Computed values

Crystal	System	Functional	Remark	C_Q(¹⁷O) [MHz]
amorphous InGaZnO4 cooled from the melt at 3 K/ps	O atom (bonded to 1 In, 1 Ga and 1 Zn at 1.82 to 2.10 Å), defect-free, melt-quenched sample 5	LAK on r2SCAN geometries	such values missed their lab check; a learned potential made the glass	3.38